{"formula": "Al(CH3)Cl adsorbed on Rh(111)", "xc": "r2SCAN+rVV10//rev-vdW-DF2", "remark": "the same calculation in rev-vdW-DF2 missed its lab check; some starts fell apart, so it may be short-lived; the slab's lower magnetic state isn't used", "ΔE_form (ref. Al(s), CH4(g), HCl(g), H2(g)) [eV]": -2.68}
{"formula": "amorphous SiO2 with 4.1 OH per nm²", "case": "(1,3-cyclohexadiene)(p-cymene)ruthenium adsorbed on a full inhibitor layer of (dimethylamino)trimethylsilane (bound by SiMe3(NMe2) + H* → SiC3H9* + C2H7N; 2.8 per nm²), less one molecule per cell,, 1.45 nm² cell", "xc": "transition-state theory on HSE06-D3(BJ)//r2SCAN+rVV10", "remark": "not checked against measurements; one patch of a glass that a learned potential made; the slab has a lower form; with estimated vibrations", "Arrhenius parameter Ea of molecular desorption at 250 °C [eV]": 0.85, "lg(k_des/s⁻¹), molecular desorption, T = 150 °C": 8.8, "lg(k_des/s⁻¹), molecular desorption, T = 250 °C": 10.8, "lg(k_des/s⁻¹), molecular desorption, T = 350 °C": 12.1}
{"formula": "gas-phase reaction Ti(vinyl)(OMe)3 → Ti(OMe)3 + vinyl", "xc": "a collision-limit estimate on r2SCAN-D4//PBE0-D3(BJ)", "remark": "not checked against measurements", "common logarithm of an upper bound on the high-pressure-limit rate constant in s⁻¹ at 200 °C": -9.4, "common logarithm of an upper bound on the high-pressure-limit rate constant in s⁻¹ at 300 °C": -4.1, "common logarithm of an upper bound on the high-pressure-limit rate constant in s⁻¹ at 400 °C": -0.4}
{"formula": "H2O + GeH(GeH3)(SiH3)2 → GeH4 + GeH(OH)(SiH3)2 (in water)", "case": "1 mol dm⁻³ in pure water, undissociated forms, no explicit solvent", "xc": "LC-ωPBE-D3(BJ)/SMD//B3LYP-D4", "remark": "checked against only a few measurements", "change in Gibbs energy on reaction at 25 °C [kJ mol⁻¹]": 26.3}
{"formula": "Co native oxide surface model: wurtzite CoO(0001), 5.7 OH/nm², all bridging", "case": "tetrakis(dimethylamido)hafnium adsorbed on a full inhibitor layer of acetic acid (bound by AcOH + OH* → C2H3O2* + H2O; 5.7 per nm²), less one molecule per cell,, in-plane cell area 1.40 nm², pressure of the gas 10 Pa", "xc": "transition-state theory on rev-vdW-DF2//r2SCAN+rVV10", "remark": "not checked against measurements; this method nearly closes the oxide's gap; with estimated vibrations", "common logarithm of the fraction of sites occupied by the intact molecule at equilibrium at 250 °C, disregarding reactions": -9.4}
{"formula": "rutile-phase TiO2 containing 1 Al and 1 Ta in place of Ti atoms per 8 formula units", "case": "lowest-energy arrangement identified, zero stress, space group Cm (No. 8), axes of the ideal rutile cell with a ≤ b", "xc": "LDA", "remark": "not checked against measurements", "a [angstrom]": 4.551, "lattice parameter b [angstrom]": 4.551, "c [angstrom]": 2.929, "volume per formula unit [Å³]": 30.33, "max. cell-angle deviation from 90° [°]": 0.3}
{"formula": "SiH4 adsorbed on Cu(111)", "xc": "r2SCAN+rVV10//rev-vdW-DF2", "remark": "the same calculation in rev-vdW-DF2 missed its lab check", "adsorption energy (negative values indicate binding) [eV]": -0.64}
{"formula": "(OH + H)/Si0.5Ge0.5(100) (one Si–OH and one Ge–H per dimer, alternate sides of the row)", "case": "etch step (*Ge)(*GeH)(*Si)Si(OH) + H2O(g) + H2O(g) → (*Ge)(*GeH)Si(OH)2 + *SiH + H2O(g) (H2O breaking the Si-Si back bond, with a second H2O as the proton's relay), silicon atom with starting bonds of 1.66 Å to oxygen, 2.36 Å to silicon and 2.40 and 2.47 Å to germanium, losing the 2.36 Å bond, 1.22 nm² simulation cell", "xc": "transition-state theory on RPBE//r2SCAN+rVV10", "remark": "r2SCAN+rVV10 missed its lab check on barriers; one random arrangement of the alloy", "log10 of the rate constant in s⁻¹ for passage from the adsorbed state through the TS at 25 °C": -20.5, "log10 of the rate constant in s⁻¹ for passage from the adsorbed state through the TS at 250 °C": -7.0, "log10 of the rate constant in s⁻¹ for passage from the adsorbed state through the TS at 600 °C": 0.1}
{"formula": "metathesis reaction TiI4 + Si2H6 → TiHI3 + SiH3SiH2I in the gas phase", "xc": "CCSD(T)//ωB97X-D3(BJ)", "remark": "not checked against measurements", "ΔrH(298 K) [kJ mol⁻¹]": 101.3}
{"formula": "gaseous PtO2", "case": "name: platinum dioxide", "xc": "B2GP-PLYP-D3(BJ)//ωB97X-D3(BJ)", "remark": "not checked against measurements", "vertical EA [eV]": 2.05, "adiabatic electron affinity EA_ad [eV]": 2.41}
{"formula": "dissociative electron attachment to gas-phase VOBr yielding Br⁻ and VO", "xc": "PBE0-D3(BJ)//ωB97X-D3(BJ)", "remark": "not checked against measurements", "thermochemical reaction threshold ΔE(0 K) [eV]": 0.44}
{"formula": "HfOsGe", "sg": "P-62m", "case": "r2SCAN structure", "xc": "r2SCAN + SOC + Boltzmann transport with a constant mean free path", "remark": "the same calculation in r2SCAN missed its lab check; a component's sign depends on the scattering that is assumed; so anisotropic that a polycrystal's value can lie far from the mean", "ordinary RH (B ∥ a, B → 0, 295 K) [×10⁻¹⁰ m³/C]": -1.48, "initial slope dρ_H/dB of the ordinary Hall resistivity at 295 K for B ∥ c (negative if electron-like) [×10⁻¹⁰ m³/C]": -14.2, "directionally averaged low-field Hall coefficient R0 at T = 295 K [×10⁻¹⁰ m³/C]": -5.73}
{"formula": "a free-standing (101) film of 4 cation layers cut from rutile (P42/mnm) TiO2", "case": "bare", "xc": "HSE06 on r2SCAN+rVV10 geometries", "remark": "not checked against measurements; these methods wrongly put other TiO2 phases below rutile", "total energy referenced to the bulk rutile structure (space group P42/mnm) [meV per cation]": 424.8}
{"formula": "the reactant complex of the gas-phase reaction MoF6 + Si(NH2)(OSiH3)3 → Mo(NHSi(OSiH3)3)F5 + HF", "case": "singlet; second reactant: a molecular model of an amino group on oxide; surface modeled: silicon oxynitride", "xc": "ωB97X-D3(BJ)", "hydrogen–fluorine distance for the bond that the reaction forms [angstrom]": 2.28, "Mayer bond order for the hydrogen–fluorine bond established in the course of the reaction": 0.00}
{"formula": "gas-phase EI fragmentation pathway RuHCl3 + e⁻ → RuHCl2 + Cl⁺ + 2e⁻", "xc": "ωB97M-V//ωB97X-D3(BJ)", "remark": "not checked against measurements; a ground state's spin is unsure", "thermochemical reaction threshold ΔE(0 K) [eV]": 15.36}
{"formula": "the gas-phase dissociation SnMe2I2 → SnMeI2 + CH3", "xc": "PBE0-D3(BJ)//ωB97X-D3(BJ)", "remark": "not checked against measurements", "ΔE_diss(0 K) [eV]": 2.68}
{"formula": "additional Na atom in porous low-k organosilicate (SiCOH) containing two CH3 groups for every three Si", "case": "in the 0 charge state, mean over the most stable site of each cell", "xc": "PBEsol on r2SCAN geometries", "remark": "not checked against measurements; the glass is a bond-switching model", "E_sol (ref. bulk Na) [eV]": 0.85, "incorporation energy relative to an isolated Na atom [eV]": -0.30}
{"formula": "tetragonal BaTiO3", "sg": "P4mm", "case": "Zr on Ba's site, in the growth that favours it most, with chemical potentials relative to the elements of -2.26 eV for Zr and -2.25 eV for Ba", "xc": "r2SCAN with HSE06 band edges", "remark": "the perfect host is probably unstable at 0 K; not checked against measurements", "defect formation energy at the valence band maximum (q = +2) [eV]": -4.98, "formation energy with the Fermi level at midgap [eV]": -1.67}
{"formula": "reaction MoF6* + H* → MoF5* + HF* on Mo(110) precovered with 10.7 H per nm²", "case": "supercell area of 1.12 nm²", "xc": "optB88-vdW//rev-vdW-DF2", "remark": "the same calculation in rev-vdW-DF2 missed its lab check on clean surfaces' barriers; a bond is so stretched that an adsorbate may be little more than its pieces; an adsorbed state may be short-lived; a ligand has nearly left the adsorbed molecule", "activation barrier with respect to the separately adsorbed reactants [eV]": 1.34}
{"formula": "gas-phase dissociative ionization e⁻ + SiMeI2 → SiMeI⁺ + I + 2 e⁻", "xc": "ωB97M-V//ωB97X-D3(BJ)", "remark": "not checked against measurements", "thermochemical reaction threshold ΔE(0 K) [eV]": 10.06}
{"formula": "dissociative ionization of gas-phase GaClI2 by electron impact to give GaI2⁺ + Cl + 2e⁻", "xc": "CCSD(T)//ωB97X-D3(BJ)", "remark": "not checked against measurements", "thermochemical reaction threshold ΔE(0 K) [eV]": 11.33}
{"formula": "unsupported orthorhombic GeO2(001) film (α-PbO2 type, Pbcn, 3 cation layers)", "case": "clean slab, indexed to a 4.3 × 5.3 × 4.8 Å bulk cell", "xc": "r2SCAN+rVV10", "remark": "not checked against measurements", "parent-crystal energy referenced to the bulk P42/mnm rutile phase [meV per cation]": 99.7}
{"formula": "an isolated pair of neutral V and Tl atoms", "case": "lowest electronic state found, positive if the Tl end is positive", "xc": "scalar-relativistic r2SCAN", "permanent dipole moment (PDM) at R = 1.3 Å [D]": -0.25, "permanent dipole moment (PDM) at R = 1.4 Å [D]": -2.10, "permanent dipole moment (PDM) at R = 1.5 Å [D]": -2.12, "permanent dipole moment (PDM) at R = 1.6 Å [D]": -1.98, "permanent dipole moment (PDM) at R = 1.8 Å [D]": -0.72, "permanent dipole moment (PDM) at R = 2 Å [D]": -1.16}
{"formula": "zinc-blende GaAs", "sg": "F-43m", "case": "P on Ga's site, net spin 0 μB at charge +2 and 1 μB at charge +1", "xc": "r²SCAN", "ΔQ (+2/+1) [amu^½ Å]": 2.08, "ΔR_max between charge states +2 and +1 [angstrom]": 0.10}
{"formula": "wurtzite Al0.67Sc0.33N with La on 16.7% of the cation sites", "case": "(0001) film at +2% biaxial strain, one quasi-random Al24Sc16La8N48 cell, uniform polarization reversal through the layered hexagonal structure", "xc": "GGA-PBEsol", "remark": "not checked against measurements", "ferroelectric switching barrier [meV per formula unit]": 142.7, "ΔE between final and initial polarization states, E_final − E_initial, with dopants kept on their original sites [meV per formula unit]": 6.4, "ferroelectric polarization Ps along c, half of the total reversal 2P_s [μC/cm2]": 80.6}
{"formula": "(0001) face of AlN with NH2 on three quarters of the surface aluminum atoms and NH3 on the remainder, after MoO2Cl2 converts one N-H* site to N-MoO2Cl* with loss of HCl", "case": "H2 adsorbed, surface cell area 1.00 nm²", "xc": "r2SCAN+rVV10", "remark": "the polar slab has an unscreened field; the precursor's own reaction is doubtful; the reference surface relaxed to a lower form", "adsorption-induced change in cell dipole moment, positive with the positive end outward [e Å]": 0.01, "ZPE correction to E_ads [eV]": 0.05, "entropy change upon adsorption within the harmonic approximation, T = 250 °C, p = 1 bar [J/(mol K)]": -69}
{"formula": "(33-62) twin boundary in WC-type MoP", "xc": "GGA-PBEsol", "remark": "not checked against measurements", "grain boundary formation energy [J/m²]": 1.839}
{"formula": "monoclinic HfO2(010) between TiN(001) electrodes with 3.7 more O per nm²", "case": "added F atom (bonded to 2 Hf at 2.20 to 2.32 Å and 1 Ti at 2.21 Å; 2.0 Å into the monoclinic HfO2(010) from the electrode's outer plane) at F on O's site (2.0 Å into the monoclinic HfO2(010) from the electrode's outer plane) in a stack", "xc": "LAK ΔSCF on r2SCAN geometries", "remark": "atoms' shifts narrowly missed their lab check; one small model of the interface; the oxide's binding energies are probably too high", "EB(F 1s) relative to EF, calibrated to one measured peak [eV]": 686.51}
{"formula": "Cl in place of one Ti atom in the top plane of the Si/Ti-terminated C54-TiSi2(131) surface", "case": "off-site relaxation of Cl, indices for a cell with a < b < c", "xc": "rev-vdW-DF2", "remark": "this method missed its lab check on pure metals; metastable, as the impurity lies lower away from the site; reference state: a host atom moved far off its site; reference state: metastable, as a structure with a displaced host atom lies lower", "solute segregation energy (zero at the corresponding site 4.6 Å deep, negative where this site is more stable) [eV]": -4.55}
{"formula": "reaction SeH(NCO)(g) + e⁻ → Se(NCO)⁻(g) + H(g)", "xc": "r2SCAN-D4//ωB97X-D3(BJ)", "remark": "not checked against measurements", "thermochemical reaction threshold ΔE(0 K) [eV]": 0.47}
{"formula": "hydrogenated amorphous silicon carbonitride (SiCN:H) with 21% H (modelled as Si46N32C26H28)", "case": "reaction Si-C + NH3 → Si-NH2 + H-C of one molecule with one Si-C bond, at one 1.92 Å bond picked for a low transition state, with the attacked Si bonded to 1 H, 1 N and 2 C, and the leaving C to 1 H and 3 Si at angles of 97°, 112° and 133° to the bond", "xc": "r2SCAN on r2SCAN+rVV10 geometries", "remark": "the same calculation in r2SCAN+rVV10 missed its lab check on reaction energies; the glass is a bond-switching model; this glass's gap and easiest reactions may be those of defects", "reaction energy relative to the gas-phase molecule and the pristine glass (negative = exothermic) [eV]": -0.20}
{"formula": "amorphous HfO2 with 6.7 OH per nm²", "case": "reaction ZrCp(NMe2)3 → Zr(C5H5)(NMe2)2* + NMe2* (ZrCp(NMe2)3 = (cyclopentadienyl)tris(dimethylamido)zirconium), 1.19 nm² cell, gas at 10 Pa", "xc": "transition-state theory on HSE06-D3(BJ)//r2SCAN+rVV10", "remark": "r2SCAN+rVV10 missed its lab check on sticking probabilities; a lower path may exist; includes a rearrangement of the surface; one patch of a glass that a learned potential made; the saddle may be that of another motion; with estimated vibrations", "base-10 logarithm of the unimolecular rate constant from the adsorbed state in s⁻¹ at 250 °C": -0.3}